First-principles data

At the transition-state theory on ωB97M-V//r²SCAN+rVV10 with a CCSD(T) cluster correction level, the reaction SiH3(g) + H* → SiH4(g) (abstraction by a radical) at a surface Si atom on hydrogen-covered silicon (001) 2×1 surface (slab model with a 2.36 nm² lateral cell) (remark: r2SCAN+rVV10 missed its lab check on barriers; a barrierless path may exist) shows a decadic logarithm of the rate per available site in 1/s, from the gas phase over the barrier, at 1 Torr and 400 °C of 3.4, a decadic logarithm of the rate per available site in 1/s, from the gas phase over the barrier, at 1 Torr and 600 °C of 3.5, a decadic logarithm of the rate per available site in 1/s, from the gas phase over the barrier, at 1 Torr and 800 °C of 3.6, a decadic logarithm of the rate per available site in 1/s, from the gas phase over the barrier, at 1 Torr and 1000 °C of 3.7 and a log10 of the rate coefficient in s⁻¹ for crossing the barrier out of the adsorbed state at 400 °C of 10.9.